[r²SCAN] a-InGaZnO4 obtained at a quenching rate of 3 K ps⁻¹, In atom (neighbours O at 2.04, 2.08, 2.17, 2.17 and 2.32 Å; nearest metal In at 3.15 Å; 4.93 Å from the defect) at an O vacancy (charge +1; the missing O was bonded to 1 In, 1 Ga and 2 Zn; nearest metals Zn at 1.9 Å, Ga at 2.0 Å, In at 2.5 Å, Zn at 2.9 Å and Ga at 3.7 Å) (remark: not checked against measurements; a learned potential made the glass; this method's Ga and In couplings were 30 to 70% too small in two measured radicals; the isotropic part lacks core polarization; this form is never the stable one in HSE06): isotropic hyperfine interaction with the indium-115 nucleus = 131 MHz, principal value of A(¹¹⁵In) with the smallest magnitude = 127 MHz, principal ¹¹⁵In hyperfine coupling constant of intermediate magnitude = 127 MHz, principal value of A(¹¹⁵In) with the largest magnitude = 138 MHz